Computed values

formula  symmetry  method  result
Al4N2AsSb  Pmm2, no. 25  r2SCAN  density 4.195 g/cm³; mean distance to the nearest neighbour 2.089 Å; lattice constant a 3.339 Å; lattice constant b 7.325 Å; lattice constant c 5.382 Å; mean distance from the Al site to its 2 nearest neighbours 1.966 Å
AlInMgSe2S2  C2, no. 5  r2SCAN  density 3.578 g/cm³; mean distance to the nearest neighbour 2.358 Å; lattice constant a 8.142 Å; lattice constant b 10.61 Å; lattice constant c 5.784 Å; β of the conventional cell 133.9 °